Computed values

## AlN3Sc2 (Cmc21, orthorhombic), lead substitutional on aluminum, 1 in 6
DFT-PBEsol results
M_tot per cell: 0.923 μ_B
largest local magnetic moment (spin contribution): 0.190 μ_B

## BrClTi (P4/nmm, tetragonal), (101) face, 10.8 Å film
WC results
remark: doubtful: it includes the strain energy of another functional's geometry
surface energy γ: 0.1 J m⁻²

## Th2Al (I4/mcm), (101) surface, 11.2 Å film
DFT-PBEsol results
electronic density of states near the Fermi level (within about 0.2 eV): 1.281 states/eV per atom

## B2Ru (Pmmn, orthorhombic), (100) face, 4.3 Å film
DFT-PBEsol results
remark: doubtful
electronic density of states near the Fermi level (within about 0.2 eV): 0.456 states/eV per atom